Calculated properties

Calculations on a (010)-oriented Ho6CoTe2 surface (space group Amm2) with RPBE yield an energy of hydrogen adsorption with the revised Perdew–Burke–Ernzerhof (RPBE) functional of -0.85 eV.

Calculations on the Sb$_{\mathrm{Te}}$ defect in K$_{2}$TeCl$_{4}$ (space group I4/mmm, no. 139) with r2SCAN+rVV10, against HSE06's band edges yield a deepest defect energy level (above the VBM or below the CBM, whichever is closer) of 1.07 eV, a depth of the donor charge transition level from the CBM of 1.86 eV and a dopant acceptor level above the VBM of 2.14 eV.